Simulation summary

With a collision-limit estimate on ωB97M-V//PBE0-D3(BJ), we obtain for the gas-phase reaction SiH3(hfac) → SiH3 + hfac (hfac: hexafluoroacetylacetonato) (remark: not checked against measurements) a log10 of an upper bound on the high-pressure rate constant in s⁻¹ (200 °C) of -25.7, a log10 of an upper bound on the high-pressure rate constant in s⁻¹ (300 °C) of -17.9 and a log10 of an upper bound on the high-pressure rate constant in s⁻¹ (400 °C) of -12.3.

With ωB97M-V//ωB97X-D3(BJ), we obtain for the gas-phase dissociation La(SH)2⁻ → La(SH)⁻ + SH (remark: not checked against measurements; a ground state's spin is unsure) a dissociation energy at 0 K of 4.24 eV.

With r2SCAN meta-GGA, we obtain for the 12 O atoms (those within 4 Å of the defect) at an O vacancy (charge +2; the missing O was bonded to 1 In, 1 Ga and 2 Zn; nearest metals Zn at 2.6 Å, Zn at 2.9 Å, Ga at 3.1 Å, In at 3.1 Å and In at 3.4 Å) in amorphous indium gallium zinc oxide with an atomic ratio of In:Ga:Zn = 3:1:2 (remark: not checked against measurements; a learned potential made the glass; includes a lasting rearrangement of the glass; without the cell's charged background, about 0.2 eV higher per unit of positive charge) a mean initial-state O 1s binding-energy shift (relative to the same atoms without the defect) of -0.05 eV.

With r2SCAN meta-GGA, we obtain for diffusion of interstitial H in dititanium nitride (Ti2N) in P42/mnm (at the highest saddle for diffusion along [001], H next to 6 Ti) a shortest H-Ti distance of 1.88 Å, a distance of H from the nearest ideal Ti site of 1.78 Å and a length of H's hop of 1.51 Å.

With scalar-relativistic LDA, we obtain for an isolated neutral Ar–Rb atom pair (lowest electronic state found, relative to the separate atoms) (remark: not checked against measurements) an interaction energy (0.2 Å apart) of 12053.3 eV, an interaction energy (0.25 Å apart) of 7369.0 eV, an interaction energy (0.3 Å apart) of 4809.9 eV, an interaction energy (0.35 Å apart) of 3328.9 eV, an interaction energy (0.4 Å apart) of 2403.3 eV and an interaction energy (0.45 Å apart) of 1733.3 eV.

Calculations on a surface Si atom (bonded to 2 Si and 4 Ti, and to W of the adsorbate; 0.2 Å below the adsorbate-free surface's top heavy atom; one of 2 alike) beside intact adsorbed WF6 on pristine C54 TiSi2(001) (coverage 0.64 per nm²) with r2SCAN+rVV10 (remark: the thin slab distorts; the surface is metastable, as it has a lower form; at best metastable, as a reacted form is lower) yield a shortest bond length Si-Si of 2.41 Å, a longest bond length Si-Si of 2.57 Å, a shortest bond length Si-Ti of 2.51 Å, a longest bond length Si-Ti of 2.81 Å and a bond length Si-W (to the adsorbate) of 2.55 Å.

Calculations on the gas-phase reaction Ti(MeCp)Me3 → Ti(MeCp)Me2 + Me with a collision-limit estimate on ωB97M(2)//PBE0-D3(BJ) (remark: not checked against measurements) yield a log10 of an upper bound on the high-pressure rate constant in s⁻¹ (200 °C) of -7.8, a log10 of an upper bound on the high-pressure rate constant in s⁻¹ (300 °C) of -3.2 and a log10 of an upper bound on the high-pressure rate constant in s⁻¹ (400 °C) of 0.0.

Calculations on Ag at the Σ9 (221)[1-10] symmetric tilt grain boundary in bcc Mo (substituting for Mo, 3.36 solute atoms per nm²) with r2SCAN meta-GGA yield a shortest Ag-Mo distance of 2.60 Å, a Bader charge of the Ag solute of -0.77 e and an expansion normal to the boundary, relative to the clean one of 0.04 Å.

With PBEsol ΔSCF on r2SCAN+rVV10 geometries, we obtain for a Cl atom (in Cl2Si; bonded to Si, and to Ir of the surface) of reacted SiHCl3 (split into Cl2Si (on Ir), H (on Ir) and Cl (on Ir)) on uncovered (111) face of iridium (coverage 0.98 per nm²) (remark: its lab check passed, but had no case like this; other products may be lower) a core-level Cl 2p3/2 binding energy (from the Fermi level, calibrated to one measured line) of 198.89 eV.

With transition-state theory on HSE06-D3(BJ)//r2SCAN+rVV10, we obtain for the reaction NH3(g) → NH2* + H* (dissociative adsorption) at neighbouring atoms of two dimers in one row (bare Si and bare Si) on clean Si(001)-(2×1) (2.36 nm² cell) (remark: r2SCAN+rVV10 missed its lab check on barriers; the path was followed in a higher electronic state) a log10 of the rate constant of crossing the barrier in s⁻¹ (from the adsorbed state, 1000 °C) of 8.4.

With DD-RSH-CAM, we obtain for As on the Se site in ordered ZnSe0.25S0.75 in P-43m (an ordered alloy) (remark: a charge may not be stable; this method missed its lab check) a transition level above valence band (+3/+2) of 0.22 eV, a transition level below conduction band (+3/+2) of 3.48 eV, a transition level above valence band (+2/+1) of 0.23 eV and a transition level below conduction band (+2/+1) of 3.47 eV.

With r2SCAN meta-GGA, we obtain for Al on Ir's site in amorphous Ir45Ta55 (mean over sites) (remark: not checked against measurements; a learned potential made the glass; only 2 sites gave a value) a substitution energy (against bulk Al and bulk Ir) of 0.09 eV.

Calculations on the gas-phase dissociative ionization e⁻ + Co(CO)(NO)(NCMe) → Co(NO)(NCMe) + CO⁺ + 2 e⁻ (NCMe: acetonitrile) with r2SCAN-D4//ωB97X-D3(BJ) (remark: not checked against measurements) yield a thermochemical threshold energy at 0 K of 15.33 eV.

Calculations on the reaction Ru(EtCp)2 → C14H17Ru* + H* (by C-H scission; Ru(EtCp)2 = bis(ethylcyclopentadienyl)ruthenium) at a full inhibitor layer of acetylacetone (enol) (bound by Hacac → C5H7O2* + ½ H2; 2.7 per nm²), less one molecule per cell, on clean (0001) facet of Co (1.47 nm² cell) with optB88-vdW//r2SCAN+rVV10 (remark: not checked against measurements; an unconfirmed saddle; the inhibitors move aside, over an unknown barrier) yield a transition-state energy (relative to the separated reactants) of -0.40 eV, an activation barrier (from the adsorbed state) of 0.75 eV and a shift of the transition-state energy by the inhibitor (inhibited less uninhibited surface, each at its best site) of 0.05 eV.

With transition-state theory on rev-vdW-DF2//r2SCAN+rVV10, we obtain for tricarbonyl(cycloheptatriene)molybdenum adsorbed on clean (0001) facet of Ru (1.01 nm² cell) (remark: this method missed its lab check on desorption; the adsorbed molecule has a nearly broken bond) a Arrhenius activation energy of molecular desorption (250 °C) of 4.55 eV, a log10 of the rate constant of molecular desorption in s⁻¹ (150 °C) of -33.8, a log10 of the rate constant of molecular desorption in s⁻¹ (250 °C) of -23.5, a log10 of the rate constant of molecular desorption in s⁻¹ (350 °C) of -16.5 and a log10 of the rate constant of molecular desorption in s⁻¹ (450 °C) of -11.4.

Calculations on a Ga atom (with a share of the trapped electrons; neighbours O at 1.89, 1.95 and 1.96 Å; nearest metal Ga at 2.42 Å; 3.6 Å from the defect) at interstitial H (charge -1; as a hydroxyl; nearest metals Ga at 2.6 Å, Ga at 2.6 Å, Ga at 2.8 Å, Ga at 2.9 Å and Ga at 3.1 Å) in non-crystalline Ga2O3 with LAK ΔSCF on r2SCAN geometries (remark: not checked against measurements; a learned potential made the glass; metals trap two of the electrons, and in HSE06 such forms are almost never as stable as charge +1; includes a lasting rearrangement of the glass; without the cell's charged background, about 0.2 eV higher per unit of positive charge) yield a core-level Ga 2p binding-energy shift (relative to its element's mean in the defect-free film) of -0.88 eV.